DFT results

r2SCAN with HSE06 band edges gives interstitial Ta in monoclinic ZrO2 [P21/c] (remark: further charges may be stable) a PL band width W(300 K) for electron capture by the +5 state of 0.65 eV. DFT-HSE06 predicts that interstitial La in orthorhombic LaYO3 [Pnma] has a (+3/+2) thermodynamic transition level above the valence band edge of 4.16 eV, a (+3/+2) thermodynamic transition level below the conduction band edge of 2.18 eV, a (0/-1) thermodynamic transition level above the valence band edge of 4.61 eV, a (0/-1) thermodynamic transition level below the conduction band edge of 1.72 eV, a (-1/-3) thermodynamic transition level above the valence band edge of 5.21 eV and a (-1/-3) thermodynamic transition level below the conduction band edge of 1.12 eV. DFT-r2SCAN predicts that the (100) surface of NdRuAsO [P4/nmm, #129] (terminated by NdRuAsO over NdRuAsO) has a Nd surface-atom displacement along the outward normal, referenced to the slab center of -0.16 Å, a Ru surface-atom displacement along the outward normal, referenced to the slab center of -0.13 Å, an As surface-atom displacement along the outward normal, referenced to the slab center of 0.05 Å and an O surface-atom displacement along the outward normal, referenced to the slab center of -0.02 Å. DFT-HSE06 gives the (10-11) surface of Ba7Zr(BO3)6 [R-3, #148] (terminated by BO over O, from the bulk band edges) an electron affinity (EA) of 0.94 eV. DFT-r2SCAN predicts that the (01-12) surface of In2Ti5N3 [R-3m, #166] (terminated by In over Ti, Ti, N and TiN) has a surface formation energy of 1.54 J m-2. r2SCAN+rVV10 with HSE06 band edges predicts that an arsenic antisite on the aluminum site in Al2SbAs [I-42d, #122] (growth conditions giving the lowest defect formation energy) has an E_f(q = +2, EF = E_VBM) of 1.27 eV, an E_f(q = +1, EF = E_VBM) of 1.55 eV, an E_f(q = 0, EF = E_VBM) of 2.30 eV, an E_f(q = -1, EF = E_VBM) of 4.18 eV and an E_f(q = -2, EF = E_VBM) of 5.96 eV. DFT-HSE06 gives a hydrogen interstitial defect in alpha-yttrium sulfide fluoride [P4/nmm, #129] a (+1/0) thermodynamic transition level above the valence band edge of 2.26 eV and a (+1/0) thermodynamic transition level below the conduction band edge of 0.02 eV. DFT-r2SCAN gives the (101) surface of La2TiO5 [Pnma] (ending in O over Ti, from the bulk band edges) an electron affinity (EA) of 1.95 eV. DFT-HSE06 predicts that the gallium-gallium pair (Ga(Si)–Ga(Si)) in zincblende SiGe (long-range-ordered alloy) has a binding energy of the complex (positive = bound) for (Ga(Si)–Ga(Si))^{0} formed from Ga(Si)^{-1} + Ga(Si)^{-1} + 2 h⁺ of 0.10 eV, a binding energy of the complex (positive = bound) for (Ga(Si)–Ga(Si))^{-1} formed from Ga(Si)^{-1} + Ga(Si)^{-1} + h⁺ of 0.00 eV and a binding energy of the complex (positive = bound) for (Ga(Si)–Ga(Si))^{-2} formed from Ga(Si)^{-1} + Ga(Si)^{-1} of -0.31 eV. r2SCAN with HSE06 band edges gives a magnesium antisite on the tantalum site in corundum-type Mg4Ta2O9 [P-3c1, #165] (growth conditions giving the lowest defect formation energy) (remark: further charges may be stable) an E_f(q = +2, EF = E_VBM) of 3.70 eV, an E_f(q = +1, EF = E_VBM) of 4.39 eV, an E_f(q = 0, EF = E_VBM) of 5.38 eV, an E_f(q = -1, EF = E_VBM) of 7.12 eV, an E_f(q = -2, EF = E_VBM) of 8.67 eV and an E_f(q = -3, EF = E_VBM) of 11.75 eV. DD-RSH-CAM gives molybdenum replacing vanadium in Bi4V2O11 [P-1, #2] (remark: further charges may be stable) a (+1/0) thermodynamic transition level above the valence band edge of 2.24 eV and a (+1/0) thermodynamic transition level below the conduction band edge of 1.81 eV. DFT-HSE06 gives the (001) surface of Al2GeSe [I-42d, #122] (terminated by half a plane of Al over GeSe, from the bulk band edges) an electron affinity (EA) of 4.16 eV. DFT-r2SCAN gives the (110) surface of In2GeS4 [C2/m] (ending in half a plane of Ge over S, from the bulk band edges) an electron affinity (EA) of 4.42 eV. DFT-HSE06 gives the fluorine-carbon pair (F(i)–C(N)) in alpha-gallium(III) nitride (remark: C_N–F_i(+1) can rearrange into a lower defect; the host may rearrange around C_N–F_i(+1); C_N–F_i can rearrange into a lower defect) a magnetic moment (q = +1) of 1 μB. DFT-r2SCAN predicts that the (110) surface of CsNa2BO3 [Pmmn, #59] (terminated by half a plane of Cs over Na) has a mean in-plane tensile surface stress of 0.8 N/m. r2SCAN+rVV10 with HSE06 band edges gives a phosphorus antisite on the arsenic site in In8As7P [F-43m, #216] (lattice site 4a (0 0 0), growth environment most favourable for its incorporation) an E_f(q = 0, EF = E_VBM) of 0.01 eV. DFT-r2SCAN gives a neutral vacant magnesium site in C15 GdMg2 (Mg-rich growth conditions) a formation energy before geometry optimization of 1.29 eV and a Δμ_tot of 0.5 μB. DFT-r2SCAN predicts that the (310) surface of Mg13Al14 [Im-3m, #229] (terminated by Mg over Mg2Al2) has a Mg surface-atom displacement along the outward normal, referenced to the slab center of -0.08 Å. DFT-HSE06 gives the oxygen-nitrogen pair (O(S)–N(S)) in molybdenite (molybdenum(IV) sulfide) [P63/mmc, #194] (remark: N_S–O_S(0) has its parts in two layers; shallow levels aren't counted) a max. stable charge state of 0 e. r2SCAN+U predicts that the (110) surface of columbite cobalt niobate (terminated by O over O and CoNb) has an O surface-atom displacement along the outward normal, referenced to the slab center of 0.05 Å. r2SCAN with HSE06 band edges predicts that chromium replacing scandium in wolframite-type scandium niobate has a ZPL position for electron capture by a center of charge +1 of 3.21 eV, a relaxation energy for electron capture in charge state +1 of 1.00 eV, an average phonon energy for electron capture in charge state +1 of 74 meV, a lower bound on the Huang–Rhys factor S for electron capture in charge state +1 of 13.5, a classical electron capture barrier for charge state +1 of 1.24 eV and a PL peak position for radiative electron capture by the +1 charge state of 2.22 eV. DFT-r2SCAN gives a neutral vacant oxygen site in lanthanum zirconate [Fd-3m, #227] (48f position, fractional coordinates 0.42, 0.12, 0.12, oxygen-rich environment) an E_f of 6.60 eV. DFT-r2SCAN predicts that the (10-10) surface of TmRhSn [P-62m, #189] (terminated by Tm over Rh) has a mean in-plane tensile surface stress of 1.7 N/m. r2SCAN with HSE06 band edges gives Li on Zn's site in ZnAlON [Pmc21] (in equilibrium with the phases into which the crystal would decompose) (remark: further charges may be stable) an E_form (EF at midgap) of 1.74 eV.